Computed values

Calculations on the gas-phase ion-pair formation e⁻ + CrCp2 → CrCp⁺ + Cp⁻ + e⁻ with B2GP-PLYP-D3(BJ)//ωB97X-D3(BJ) (remark: not checked against measurements) yield a 0 K thermochemical threshold energy of 8.43 eV.
Calculations on wurtzite ZnO doped with 8.33% Cd on the cation sites (fully relaxed, single Zn₄₄Cd₄O₄₈ SQS) with DFT (PBEsol) (remark: not checked against measurements; the gap is narrow, which makes responses unsure) yield a piezoelectrically stiffened longitudinal sound velocity along the c axis of 6.13 km/s.
Calculations on interstitial Cu in 2H-MoTe2 [P63/mmc] with r2SCAN+rVV10 with HSE06 band edges + a hydrogenic model with r2SCAN's band mass (remark: a lower state may be missing; not converged with the cell's size; less sure for a partly filled d or f shell) yield an ε(+/0) − E_v of 1.16 eV and a donor ionization energy (+/0) of 0.03 eV.
Calculations on a neutral Ne atom interacting with a neutral Ba atom in vacuum (lowest-lying state found, classical elastic scattering, repulsive part of the interaction, vs. relative kinetic energy) with scalar-relativistic ωB97M-V (remark: not checked against measurements; the basis may hold a barely bound electron too tightly) yield a momentum-transport cross section for collisions at 3000 eV of 0.499 Å².